First-principles data

Formula & Symmetry & System & Theory & Remark & Result \\
\hline
the reaction CH3CHCH2* → CH2CHCH2* + H* on Si-terminated PtSi(011) (axes b < a < c) precovered with 15.8 Si per nm² & - & 1.58 nm² cell & rev-vdW-DF2 & the barrier may be too high, as the path starts above the reactants' lowest state; the surface itself rearranges; the search may have missed a lower arrangement of the layer & breaking C-H bond distance at the TS 1.35 Å; magnitude of the TS imaginary frequency with the slab atoms held fixed 785 cm^-1; q$_{ads}$(TS), net Bader charge -0.58 e; ΔE$_{ZPE}$‡ for the forward reaction -0.19 eV \\
amorphous In-Ga oxide (In:Ga = 1:5) & - & Ga atom (bonded to 4 O; to 5 O without the defect; 2.27 Å from the defect) at an O vacancy (charge +2; the missing O was bonded to 3 Ga; nearest metals Ga at 1.8 Å, Ga at 2.0 Å, Ga at 2.3 Å, Ga at 2.5 Å and Ga at 3.2 Å) & r²SCAN & such values missed their lab check; a learned potential made the glass; includes a lasting rearrangement of the glass & NQCC C_Q for Ga-71 12.2 MHz; EFG asymmetry parameter η 0.42 \\
reaction Ru(CH2CHCHCH2)(PhEt)* → Ru(CH2CHCHCH2)* + PhEt* on Ru(0001) precovered with 7.5 H per nm² & - & 1.59 nm² cell, PhEt: ethylbenzene & harmonic transition-state theory on RPBE//rev-vdW-DF2 & a bond is so stretched that an adsorbate may be little more than its pieces; may be too fast, as any rise to the separated fragments isn't counted & log₁₀ of the forward rate constant k$_f$ (s⁻¹) at 200 °C 12.8; log₁₀ of the forward rate constant k$_f$ (s⁻¹) at 300 °C 12.8; log₁₀ of the forward rate constant k$_f$ (s⁻¹) at 400 °C 12.8 \\
perovskite-phase SrTiO$_3$ with Ca occupying 4 of the Sr sites in 8 formula units & - & disorder represented by one quasirandom cell (P1), (111) film with both in-plane strains at +2% & PBEsol & not checked against measurements & in-plane stress (σ$_{xx}$ + σ$_{yy}$)/2 (tensile positive) 6.0 GPa \\
atomic H adsorbed on Al/Sc-terminated Al$_3$Sc(111) precovered with 3.0 (Cp) per nm² & - & surface cell area 2.03 nm² & optB88-vdW//rev-vdW-DF2 & the same calculation in rev-vdW-DF2 missed its lab check on clean surfaces; the surface itself rearranges; may include a further rebuilding of the surface; the clean surface's cell may differ in width & adsorption energy difference from the bare surface (positive if weaker) 0.11 eV \\
monoclinic HfO$_2$ & P2$_1$/c & silver-on-hafnium substitution (Ag$_{Hf}$), charge 0, spin 1/2, about C1 symmetry, nucleus: Ag with 4 O at 1.94 to 2.01 Å, part of the defect, 3.0 Å from the atom with the most spin & DD-PBE0 on HSE06 geometries & - & Voronoi spin population of the atom 0.004 electrons \\
decomposition of surface-bound CH$_3$CH$_2$I to surface-bound C$_2$H$_5$ and I on Mo(110) already carrying 5.3 I adatoms per nm² & - & surface cell area 1.12 nm² & rev-vdW-DF2 & this method missed its lab check on clean surfaces' barriers; any barrier to entering the layer is left out & transition-state energy referenced to the vapour-phase reactant -0.16 eV \\
splitting of the silicon–nitrogen bond of SiF$_2$-NH in the SiF$_2$NH(SiH$_2$NH) ring, a molecular model of silicon nitride, on reaction with H$_3$PO$_4$ in water & - & 3 additional explicit water molecules, 1 M etchant, associative mechanism & LC-ωPBE-D3(BJ)/SMD//B3LYP-D4 & this method missed its lab check & Gibbs energy change from the isolated reactants to the fourth transition state (silicon–oxygen bond formation) at 25 °C -23.7 kJ mol⁻¹; ΔG of adduct intermediate IM4 with respect to the separate reactants at 25 °C -102.8 kJ mol⁻¹; Gibbs free energy at 25 °C of the fifth transition structure (breaking Si–N bond) referenced to the infinitely separated reactants -87.3 kJ mol⁻¹; G$_{rel}$ of the product complex (25 °C, reference: infinitely separated reactants) -92.9 kJ mol⁻¹ \\
amorphous multicomponent oxide with In, Ga and Zn cations in a mole ratio of 5:1:3 & - & In atom (bonded to 5 O at 2.08 to 2.21 Å), quenched, defect-free, sample ID 5 & r²SCAN with semicore states & such values missed their lab check, which had only other elements; a learned potential made the glass & QCC C_Q for In-115 281 MHz \\
wurtzite AlN & P63mc & Ag on Al's site, net spin 3 μB at charge +1 and 2 μB at charge 0 & DD-r²SCAN & such values missed their lab check & 0 K emission peak width (FWHM) for capture of a CBM electron by the +1 charge state 0.46 eV; emission linewidth at 0 K for hole capture by the 0 charge state 0.45 eV \\
argutite (GeO$_2$) & - & potassium interstitial (K$_{i}$) & HSE06 & a lower state may be missing; this method missed its lab check & max. stable charge state q 1 e; lower end of the stable charge-state range 0.00 e \\
Ti3SiC2 & P63/mmc & interstitial Mg & RPBE on r²SCAN geometries & not checked against measurements; a lower, disordered structure isn't counted; it pushes an atom of Si off its site & solution energy of Mg relative to bulk Mg 2.45 eV \\